Simulation summary

bare tungsten(110), reaction [C2H5O]* + HfI4 → I* + [C2H5O]HfI3 at a full inhibitor layer of ethanol (bound by EtOH → C2H5O* + ½ H2; 6.7 per nm²), 1.48 nm² supercell
functional: rev-vdW-DF2//r2SCAN+rVV10
remark: not checked against measurements; a lower path may exist; from a constrained structure, not a true saddle; the top may be a constrained point on the way into the layer
transition-state energy (relative to the separated reactants): 0.65 eV

non-crystalline HfO2 with 6.7 surface OH groups per square nanometer, H2O adsorbed on a full inhibitor layer of aniline (bound by aniline + OH* → C6H6N* + H2O; 4.2 per nm²), 1.19 nm² surface unit cell, gas-phase pressure of 10 Pa
functional: transition-state theory on r2SCAN+rVV10
remark: this method missed its lab check on layers' densities and losses; one patch of a glass that a learned potential made
log10 of the equilibrium fractional coverage by the intact molecule, ignoring reactions (250 °C): -2.4

pristine (100) surface of TiN, bis(ethylcyclopentadienyl)ruthenium adsorbed on a full inhibitor layer of 1-octanethiol (bound by OctSH → C8H17S* + ½ H2; 5.6 per nm²), 1.78 nm² supercell
functional: r2SCAN+rVV10
remark: not checked against measurements; its electronic state is in doubt
molecular adsorption energy (negative if bound): -0.48 eV

non-crystalline SiO2 with 4.1 surface OH groups per square nanometer, TiI4 adsorbed on a full inhibitor layer of (dimethylamino)trimethylsilane (bound by SiMe3(NMe2) + H* → SiC3H9* + C2H7N; 2.8 per nm²), 1.45 nm² surface unit cell, gas-phase pressure of 10 Pa
functional: transition-state theory on ωB97M-V//r2SCAN+rVV10
remark: not checked against measurements; one patch of a glass that a learned potential made; the slab has a lower form; with estimated vibrations
log10 of the equilibrium fractional coverage by the intact molecule, ignoring reactions (400 °C): -10.4

bare ruthenium(0001), reaction CoCp2 → C10H9Co* + H* (by C-H scission; CoCp2 = bis(cyclopentadienyl)cobalt) at a full inhibitor layer of acetylacetone (enol) (bound by Hacac → C5H7O2* + ½ H2; 2.5 per nm²), 1.57 nm² surface unit cell, gas-phase pressure of 10 Pa
functional: transition-state theory on rev-vdW-DF2//r2SCAN+rVV10
remark: not checked against measurements; an unconfirmed saddle; assumes that the H is carried off; the inhibitors move aside, over an unknown barrier; with estimated vibrations
log10 of the net rate per site in s⁻¹, ignoring competing reactions (150 °C): 0.0
log10 of the net rate per site in s⁻¹, ignoring competing reactions (250 °C): -0.2
log10 of the net rate per site in s⁻¹, ignoring competing reactions (350 °C): -0.2

bare Mo(110), reaction HfCp2Me2 → HfC6H8* + C5H5* + CH3* (in which further bonds part too; HfCp2Me2 = bis(cyclopentadienyl)dimethylhafnium), 1.12 nm² cell, gas at 10 Pa
functional: transition-state theory on optB88-vdW//r2SCAN+rVV10
remark: r2SCAN+rVV10 missed its lab check on sticking probabilities; a higher saddle may lie on the way; other bonds change too; the saddle covers only part of the step; with estimated vibrations
log10 of the reverse rate constant in s⁻¹ (250 °C): -1.4
log10 of the reaction probability per collision (250 °C): 0.0

bare Cu(111), reaction HfCp(NMe2)3 → Hf(C5H5)(NMe2)2* + NMe2* (HfCp(NMe2)3 = (cyclopentadienyl)tris(dimethylamido)hafnium) at a full inhibitor layer of butanoic acid (bound by nPrCOOH → C4H7O2* + ½ H2; 6.1 per nm²), less one molecule per cell,, 1.48 nm² cell
functional: r2SCAN+rVV10
remark: not checked against measurements; a surface atom is drawn up, over an unknown barrier
reaction energy (from the separated reactants to the adsorbed products): 2.79 eV